titanium nitride (TiN) [Fm-3m, #225], freestanding 0.61-nm-thick (111)-oriented thin film, 5 atomic layers, both faces Ti-terminated by r2SCAN (remark: not checked against measurements; magnetic here, unlike the bulk, perhaps spuriously) -> per-atom excess energy E_exc vs. bulk (0 K, extra atoms vs. Ti metal) 0.371 eV atom⁻¹, surface energy per nominal area at 0 K (excess atoms referenced to Ti metal) 1.91 J m-2
amorphous SiO₂ with 4.1 OH/nm², reaction [C4H9O3P]H* + MoOCl4 → [C4H9O3P]MoOCl3* + HCl at a full inhibitor layer of butylphosphonic acid (bound by BuPO3H2 + OH* → PC4H10O3* + H2O; 3.4 per nm²), less one molecule per cell,, 1.45 nm² cell, gas at 10 Pa by transition-state theory on r2SCAN+rVV10 (remark: not checked against measurements; a chelated product may be lower; from a constrained structure, not a true saddle; one patch of a glass that a learned potential made; the products lie above the transition state; the slab has a lower form; with estimated vibrations) -> common logarithm of the net per-site reaction rate in s⁻¹ at 250 °C, competition from other reactions ignored -4.2, common logarithm of the net per-site reaction rate in s⁻¹ at 400 °C, competition from other reactions ignored -2.6, common logarithm of the net per-site reaction rate in s⁻¹ at 550 °C, competition from other reactions ignored -1.6
the gas-phase insertion Nb(CH3)3Cl2 + SiH2 → Nb(SiH2Cl)(CH3)3Cl by collision theory for hard spheres 5 Å across (remark: not checked against measurements; no saddle was found, and the real rate may be far lower; may be far slower at low pressure) -> log10 k∞ at 100 °C (upper limit, k∞ in cm³ molecule⁻¹ s⁻¹) -9.4, log10 k∞ at 200 °C (upper limit, k∞ in cm³ molecule⁻¹ s⁻¹) -9.3, log10 k∞ at 300 °C (upper limit, k∞ in cm³ molecule⁻¹ s⁻¹) -9.3, log10 k∞ at 400 °C (upper limit, k∞ in cm³ molecule⁻¹ s⁻¹) -9.2
germanium (Ge), substitutional Ga atom, at the measured lattice, charge -1, atom: Ge with 1 Ga at 2.42 Å and 3 Ge at 2.44 to 2.45 Å, 2.4 Å from the defect by HSE06 ΔSCF on r2SCAN geometries (remark: such values missed their lab check; one k-point can split like atoms by about 0.3 eV) -> ΔEB(Ge 2p) relative to the perfect crystal -0.53 eV
gaseous ZnMe2(SMe2), name: (dimethyl sulfide)dimethylzinc by ωB97M-V//ωB97X-D3(BJ) (remark: the ion is at best metastable) -> proportion of S 3p character in the extra electron's orbital at the fragmented anion geometry 88 %, proportion of H 1s character in the extra electron's orbital at the fragmented anion geometry 5 %, proportion of C 2p character in the extra electron's orbital at the fragmented anion geometry 4 %, root-mean-square (RMS) radius of the attached electron's orbital in the fragmented anion 1.7 Å
gaseous Co(acac), name: (acetylacetonato)cobalt by ωB97M-V//ωB97X-D3(BJ) -> proportion of Co 4s character in the extra electron's orbital in the optimised anion structure 69 %, proportion of the added electron's orbital lying outside the occupied shells of the free atoms at the optimized anion geometry 22 %, rms radius of the anion orbital holding the extra electron after geometry relaxation 2.3 Å
amorphous TiO₂ with 4.1 OH/nm², HfCl4 adsorbed on a full inhibitor layer of butanethiol (bound by BuSH + OH* → C4H9S* + H2O; 2.7 per nm²), less one molecule per cell,, 1.46 nm² cell by r2SCAN+rVV10 (remark: one patch of a glass that a learned potential made) -> nearest-neighbour distance from the molecule's Hf to surface O 2.18 Å
clean amorphous HfO₂ surface, ligand transfer O* + TiF4 → O-TiF3* + F*, which hands F to a top Hf atom (originally bonded to 5 O), 1.19 nm² cell by rev-vdW-DF2//r2SCAN+rVV10 (remark: not checked against measurements; a higher saddle may lie on the way; one patch of a glass that a learned potential made) -> ETS relative to the separated reactants -1.84 eV, reverse barrier 0.08 eV
(101) twin boundary of monoclinic ZrO₂ by HSE06 (remark: not checked against measurements; a lower structure may exist) -> σGB (grain boundary energy) 0.546 J m-2
clean C54-TiSi₂(001), C atom (bonded to H and 2 C, and to Ti of the surface; one of 3 alike) of intact adsorbed Pt(MeCp)Me3, coverage 0.64 per nm² by RPBE ΔSCF on r2SCAN+rVV10 geometries (remark: its lab check passed, but had no case like this; the thin slab distorts; the surface is metastable, as it has a lower form; partly dissociated, with a bond stretched by over 18%; at best metastable, as a reacted form is lower) -> C 1s BE (vs. EF, one-point calibration to experiment) 284.39 eV
elementary step CH₃CH(CH₃)NC(CH₃)N* + * → CH₃CH(CH₃)NCCH₃* + N* on θ-CuAl₂(001) with Al termination by rev-vdW-DF2 -> transition-state C–N bond length for the bond being broken 1.87 Å, magnitude of the TS imaginary frequency with the slab atoms held fixed 263 cm^-1, net charge on the adsorbate at the saddle point (Bader partitioning) -3.01 e, zero-point energy correction to the forward activation energy -0.08 eV
amorphous Al₂O₃ with 7.2 OH/nm², reaction Mo(C6H6)2 → Mo(C6H6)* + C6H6 at a full inhibitor layer of bis(dimethylamino)dimethylsilane (bound by SiMe2(NMe2)2 + H* → SiC4H12N* + C2H7N; 1.8 per nm²), less one molecule per cell,, 1.11 nm² cell, gas at 10 Pa by transition-state theory on HSE06-D3(BJ)//r2SCAN+rVV10 (remark: not checked against measurements; a structure isn't fully relaxed; from a constrained structure, not a true saddle; one patch of a glass that a learned potential made; the slab has a lower form; the true top may be higher; with estimated vibrations) -> common logarithm of the net per-site reaction rate in s⁻¹ at 150 °C, competition from other reactions ignored -16.5, common logarithm of the net per-site reaction rate in s⁻¹ at 250 °C, competition from other reactions ignored -12.4, common logarithm of the net per-site reaction rate in s⁻¹ at 350 °C, competition from other reactions ignored -9.9
a-Ga₂O₃, Ga atom (neighbours O at 1.86, 1.86, 1.97 and 2.01 Å; nearest metal Ga at 2.66 Å; 1.8 Å from the defect) at an O vacancy holding one H (charge 0; as H on metal; the missing O was bonded to 3 Ga; nearest metals Ga at 1.2 Å, Ga at 1.8 Å, Ga at 2.5 Å, Ga at 3.1 Å and Ga at 3.2 Å) by HSE06 on r2SCAN geometries (remark: a learned potential made the glass; this form is never the stable one in HSE06) -> s-channel spin population in the atom's projector augmented-wave sphere 0.022 electrons, l = 1 projected spin population in the atom's PAW augmentation sphere 0.033 electrons, atomic d spin population ρd within the PAW radius 0.022 electrons
isolated neutral B–La diatomic system, lowest electronic state found, head-on collision, by centre-of-mass energy by scalar-relativistic r2SCAN (remark: not checked against measurements; r2SCAN's free La atom has a configuration that isn't the lowest in CCSD(T)) -> distance of closest approach at 1 eV 1.582 Å, distance of closest approach at 3 eV 1.499 Å, distance of closest approach at 10 eV 1.327 Å, distance of closest approach at 30 eV 1.122 Å, distance of closest approach at 100 eV 0.864 Å
tantalum (Ta) [Im-3m, #229], F interstitial by RPBE (remark: not checked against measurements) -> formation energy relative to the most stable F site 0.00 eV
CH₂C* → CH₂* + C* on Ni(111) by harmonic transition-state theory on r2SCAN+rVV10//rev-vdW-DF2 (remark: the same calculation in rev-vdW-DF2 missed its lab check on barriers) -> log10 kf(200 °C) in s⁻¹ -3.9, log10 kf(300 °C) in s⁻¹ -1.0, log10 kf(400 °C) in s⁻¹ 1.1, log10 of the reverse rate coefficient in s⁻¹ per surface site at 300 °C, for unit coverages of the reacting species 5.7
elementary step CH₃CH₂CH₂CH* + * → CH₃CH₂CH₂C* + H* on Ru(10-15) by harmonic transition-state theory on RPBE//rev-vdW-DF2 -> log10 kf(200 °C) in s⁻¹ 13.0, log10 kf(300 °C) in s⁻¹ 13.1, log10 kf(400 °C) in s⁻¹ 13.1, log10 of the reverse rate coefficient in s⁻¹ per surface site at 300 °C, for unit coverages of the reacting species 8.0
the reaction Al(CH3)3F* → Al(CH3)2F* + CH3* on Mo(321) by harmonic transition-state theory on optB88-vdW//rev-vdW-DF2 (remark: the same calculation in rev-vdW-DF2 missed its lab check on barriers; a bond is so stretched that an adsorbate may be little more than its pieces; the barrier may be far too high, as the path may not begin at the reactant's lowest pose; the path may not begin at the reactant's pose) -> log10 kf(200 °C) in s⁻¹ 10.4, log10 kf(300 °C) in s⁻¹ 10.9, log10 kf(400 °C) in s⁻¹ 11.3
surface species Al(C₂H₅)(pentane-2,4-dionato) on aluminum/scandium-terminated Al₃Sc(111), acac: acetylacetonate by optB88-vdW//rev-vdW-DF2 (remark: the same calculation in rev-vdW-DF2 missed its lab check) -> formation energy (reference phases: Al(s), CH₄(g), H₂O(g), H₂(g)) 3.17 eV
a-InGaZnO₄ at a low density of 5.53 g/cm³, O atom (bonded to 1 Ga and 2 Zn; 3.27 Å from the defect) at interstitial H (charge -1; as a hydroxyl; nearest metals Zn at 2.4 Å, Ga at 2.4 Å, Ga at 2.5 Å, Ga at 2.6 Å and In at 2.7 Å) by HSE06 on r2SCAN geometries (remark: such values missed their lab check; a learned potential made the glass; metals trap two of the electrons, and in HSE06 such forms are almost never as stable as charge +1; includes a lasting rearrangement of the glass) -> nuclear quadrupole coupling constant C_Q of ¹⁷O 4.30 MHz
gas-phase reaction ZrCl4 + H2O → ZrCl3(OH) + HCl by ωB97M-V//PBE0-D3(BJ) (remark: not checked against measurements; the barrier from the reactants' complex may be much higher) -> ΔH‡ (298 K), one step, relative to separated reactants 12.8 kJ/mol, one-step free-energy barrier at T = 298 K and p = 1 bar, measured from the isolated reactants 51 kJ/mol, one-step free-energy barrier at T = 500 K and p = 1 bar, measured from the isolated reactants 78 kJ/mol, one-step free-energy barrier at T = 700 K and p = 1 bar, measured from the isolated reactants 104 kJ/mol
an O vacancy with added N near the interface of amorphous Al2O3 on bixbyite In2O3(001), 0.1 Å into the amorphous Al2O3 from interface 1 by r2SCAN (remark: one site in one model; shallow levels aren't counted; includes a wider rearrangement of the stack) -> q_stable (EF = E_VBM of bixbyite In₂O₃) 3 e, thermodynamically stable charge state q at EF = Ec of bixbyite In₂O₃ -1 e
AuAl2 [Fm-3m], Al on Au's site paired with one Au vacancy by RPBE (remark: not checked against measurements) -> pairing energy (Au vacancy and Al on Au's site, positive if bound) 0.06 eV
Zn-Zr co-doped wurtzite AlN with 16.7% Zn and 16.7% Zr on the cation sites, stress-free, one quasi-random Al32Zn8Zr8N48 cell, lowest unconstrained path found for polarization reversal in 48 formula units by r2SCAN (remark: not checked against measurements) -> energy barrier for polarization reversal 69.8 meV per formula unit